germanium dangling bond with two Si back-bonds and one Ge back-bond near the SiO2/Si0.5Ge0.5(001) interface, Si0.5Ge0.5 relaxed, 0.5 Å into the Si0.5Ge0.5 from interface 2, total charge -1, reaction: Ge-H + H in a bond of the channel → bare Ge + H2 by HISS (remark: one path at one site in one model; the bonds that change differ from those named; may include a change elsewhere in the stack; the same calculation in HSE06 missed its lab check) -> energy of the initial state relative to the neutral dangling bond alone, H2 in the gas and an electron at the conduction edge of Si0.5Ge0.5 -0.07 eV, energy of the transition state relative to the neutral dangling bond alone, H2 in the gas and an electron at the conduction edge of Si0.5Ge0.5 1.18 eV, energy of the final state relative to the neutral dangling bond alone, H2 in the gas and an electron at the conduction edge of Si0.5Ge0.5 -0.40 eV